Simulation summary

With DD-PBE0, we obtain for N on O's site in amorphous In-Ga-Zn oxide (In:Ga:Zn = 1:4:1) (at an O site originally bonded to Ga at 1.83 Å, Ga at 1.92 Å, Ga at 2.15 Å) (remark: a learned potential made the glass; not checked against measurements, and a related check on crystals missed; a single hole may be bound too weakly; one site in one model; includes a lasting rearrangement of the glass) an effective correlation energy U of -0.38 eV.
With HSE, we obtain for a substitutional nitrogen impurity (N_O) in amorphous In-Ga-Zn-O of composition In:Ga:Zn = 2:3:1 (mean over sites) (remark: a learned potential made the glass; not checked against measurements, and a related check on crystals missed; a single hole may be bound too weakly) an effective correlation energy U of -0.29 eV.
With DD-PBE0, we obtain for interstitial O in amorphous InGaZnO4 (at a site where it rests at charge 0 as a peroxide ion, with O bonded to Ga at 1.91 Å, Ga at 2.08 Å, and O bonded to Zn at 2.00 Å, In at 2.17 Å) (remark: a learned potential made the glass; not checked against measurements, and a related check on crystals missed; a single hole may be bound too weakly; one site in one model; includes a lasting rearrangement of the glass; a lower form of another sort isn't counted) an effective correlation energy U of -1.09 eV.
With HSE06+D3(BJ), we obtain for an O vacancy near the interface of amorphous HfO2 on monolayer WS2 (5.2 Å into the amorphous HfO2 from interface 1, at a site bonded to 4 Hf) (remark: one site in one model; includes a wider rearrangement of the stack; not converged with the cell's size; a lower structure may be missing; this method missed its lab check) an effective correlation energy U (charge +1) of -1.69 eV.